{"compound": "the gas-phase oxidative addition RhCl(CO) + SiH2Cl2 → Rh(SiH2Cl)Cl2(CO)", "method": "PBE0-D3(BJ)//ωB97X-D3(BJ)", "remark": "the same calculation in ωB97M-V missed its lab check on activation energies", "activation enthalpy at 298 K (from separated reactants, triplet path) [kJ/mol]": 35.8}
{"compound": "hydroxylated m-ZrO₂(-111) with 4.5 × 10¹⁴ bridging OH/cm²", "system": "reaction O-H* + Ru(tmm)(CO)3 → O-Ru(CO)3(tmm·H)* (Ru(tmm)(CO)3 = tricarbonyl(trimethylenemethane)ruthenium) at a full inhibitor layer of butanethiol (bound by BuSH + OH* → C4H9S* + H2O; 3.0 per nm²), less one molecule per cell,, 1.33 nm² surface unit cell, gas-phase pressure of 10 Pa", "method": "transition-state theory on ωB97M-V//r2SCAN+rVV10", "remark": "not checked against measurements; an unconfirmed saddle; other bonds change too; the product can fall back, so it assumes a further step that takes 1 s; with estimated vibrations", "log10 of the net rate per site in s⁻¹, ignoring competing reactions (150 °C)": -9.6, "log10 of the net rate per site in s⁻¹, ignoring competing reactions (250 °C)": -10.4, "log10 of the net rate per site in s⁻¹, ignoring competing reactions (350 °C)": -10.9}
{"compound": "2H-tungsten diselenide", "system": "Se vacancy complexed with substitutional O on the Se site, 2H polytype, at the measured lattice, charge 0, atom: Se with 3 W at 2.52 to 2.56 Å and 1 O at 3.21 Å, 3.2 Å from the defect", "method": "r2SCAN ΔSCF", "remark": "such values missed their lab check, which had only other elements", "core-level Se 3d binding-energy shift (relative to the perfect crystal) [eV]": 0.05, "initial-state part of the Se 3d shift (relative to the perfect crystal) [eV]": 0.08, "final-state (screening) part of the Se 3d shift (relative to the perfect crystal) [eV]": -0.03}
{"compound": "N_O defect in a-In-Ga-O (In/Ga = 2/1)", "system": "on a threefold-coordinated O site with Ga (1.86, 1.94 Å) and In (2.26 Å) neighbors in the pristine host", "method": "HISS", "remark": "a learned potential made the glass; not checked against measurements, and a related check on crystals missed; one site in one model", "transition level below conduction band (+1/-1) [eV]": 0.90, "transition level above valence band (+1/-1) [eV]": 2.40}
{"compound": "gaseous Me2NNH2", "system": "name: 1,1-dimethylhydrazine", "method": "B2GP-PLYP-D3(BJ)//ωB97X-D3(BJ)", "vertical ionization energy [eV]": 8.79, "adiabatic ionization energy [eV]": 7.14}
{"compound": "ZrPt", "space_group": "Cmcm", "system": "r2SCAN structure, axes a < c < b", "method": "LAK + Boltzmann transport with a constant mean free path", "remark": "the same calculation in r2SCAN missed its lab check; the lattice has imaginary phonons at 295 K in one or more functionals", "ordinary weak-field Hall coefficient at 295 K (negative if electron-like) (field along a) [×10⁻¹⁰ m³/C]": -3.32, "ordinary weak-field Hall coefficient at 295 K (negative if electron-like) (field along b) [×10⁻¹⁰ m³/C]": -3.80, "ordinary weak-field Hall coefficient at 295 K (negative if electron-like) (field along c) [×10⁻¹⁰ m³/C]": -1.37, "ordinary weak-field Hall coefficient at 295 K (negative if electron-like) (averaged over directions) [×10⁻¹⁰ m³/C]": -2.83}
{"compound": "dimerized Si₀.₅Ge₀.₅(100)-(2×1) with all dimer atoms singly capped by hydrogen", "system": "etch step (*Si)Si(OH)3 + H2O(g) + H2O(g) → *SiH + H2O(g) + Si(OH)4(g) (H2O breaking the last Si-Si back bond, with a second H2O as the proton's relay; once the site has reacted with 2 H2O), reactant geometry at the Si center: r(Si-O) = 1.63, 1.64, 1.65 Å, r(Si-Si) = 2.36 Å, the 2.36 Å bond dissociates, in-plane cell area 1.22 nm²", "method": "r2SCAN+rVV10", "remark": "its k-points omit Γ, so the gap may be too wide; one random arrangement of the alloy", "computed gap of the thin slab with its surface states (before the step) [eV]": 1.79}
{"compound": "extra Mg atom in densified amorphous SiO₂", "system": "q = +2 e, averaged over the simulation cells", "method": "DD-PBE0 on r2SCAN geometries", "remark": "not checked against measurements; the glass is a bond-switching model", "barrier to migrate 10 Å from its lowest site [eV]": 1.30}
{"compound": "Pca2₁ HfO₂ with 6.25% Si on the cation sites", "system": "in-plane lattice fixed to the polar phase's (001) plane at -1% biaxial strain, most stable orientation of this phase, one Hf₃₀Si₂O₆₄ special quasirandom structure", "method": "r2SCAN+rVV10", "effective coordination number of Si": 5.5, "mean bond length of Si [Å]": 1.810, "effective coordination number of Hf": 6.5, "mean bond length of Hf [Å]": 2.112, "effective coordination number of O": 3.1, "mean bond length of O [Å]": 2.078}
{"compound": "GaN(10-10) with coadsorbed NH₂ and H, one on each first-layer Ga and N atom, respectively", "system": "C atom (in C6H6N; bonded to N and 2 C) of the adsorbed product of the step NH2* + aniline → NHPh* + NH3, surface coverage 1.01 nm⁻²", "method": "PBEsol ΔSCF on r2SCAN+rVV10 geometries", "remark": "its lab check passed, but had no case like this; the product may have lower forms", "core-level C 1s binding energy (from the vacuum level of the adsorbate-free surface, calibrated to one measured line) [eV]": 289.55}
{"compound": "amorphous In-Zn-O with In:Zn = 1:3", "system": "O atom (bonded to 1 In and 3 Zn; 2.92 Å from the defect) at interstitial H (charge -1; as H on metal; nearest metals Zn at 1.7 Å, Zn at 1.7 Å, Zn at 2.9 Å, In at 2.9 Å and Zn at 3.1 Å)", "method": "HSE06 on r2SCAN geometries", "remark": "such values missed their lab check; a learned potential made the glass; usually not the lowest form at this charge", "quadrupole coupling C_Q of ¹⁷O [MHz]": 2.24}
{"compound": "BN", "space_group": "F-43m", "system": "coherent twin boundary on (111), a rotation twin, under 3% tensile strain along the plane's normal, counting the work against that constant stress", "method": "DFT-r2SCAN", "remark": "not checked against measurements", "fault energy [mJ/m²]": 45.7}